DFT results

Crystal & Symmetry & Theory & Energy of mixing from BeSe and BeS in the F-43m structure [meV/atom] \\
\hline
ordered BeSe$_{0.5}$S$_{0.5}$ & P$\bar{4}$m2, tetragonal & DFT-LDA & 14.15 \\